## (110)-oriented silicon in which every top surface atom carries one F atom, etch step (*Si)(*SiF)SiF2 + HF(g) → (*SiF)SiF3 + *SiH (HF breaking the Si-Si back bond; once the site has reacted with 1 F2), 1.25 nm² slab model
r2SCAN+rVV10 results
remark: this method missed its lab check on barriers
Ea (from the adsorbed state): 1.37 eV
transition state energy ETS referenced to the free reactants: 1.03 eV
reverse activation barrier: 3.04 eV

## α-cristobalite SiO₂(101) with 4.9 ≡Si-OH per nm² (one OH per surface Si bearing it), etch step (*NH)(*O)2SiF + HCl(g) → (*O)2SiClF···*NH2 (HCl adding across the Si-N back bond; NH in place of one of the site's O neighbours), A = 1.63 nm² per surface cell
ωB97M-V//r2SCAN+rVV10 with a CCSD(T) cluster correction results
remark: r2SCAN+rVV10 missed its lab check on barriers
Ea from the adsorbed state: 0.85 eV
apparent activation barrier relative to the separated reactants: 0.55 eV
reverse activation barrier, Ea,rev: 0.11 eV

## amorphous Si₃N₄, surface groups: 4.3 NH₂/nm² + 4.3 NH/nm², reaction N-H* + AlMe3 → N-AlMe2* + CH4 (AlMe3 = trimethylaluminium), slab cell with a surface area of 1.16 nm²
optB88-vdW//r2SCAN+rVV10 results
remark: r2SCAN+rVV10 missed its lab check on barriers; its edge-sharing tetrahedra may be unusually reactive; one patch of a glass that a learned potential made; the slab has a lower form
activation barrier relative to the adsorbed state: 1.01 eV
ΔETS (vs. separated reactants): -0.62 eV

## a-HfO₂ surface, no adsorbates, etch step *OH + *OH → *O + H2O(g) (H2O forming from OH and a neighbouring OH; once the site has reacted with 2 HF), A = 1.19 nm² per surface cell
HSE06-D3(BJ)//r2SCAN+rVV10 results
remark: not checked against measurements; one patch of a glass that a learned potential made; the initial surface may have a lower form
barrier height: 1.67 eV
activation energy of the reverse reaction, measured from the adsorbed products: 0.60 eV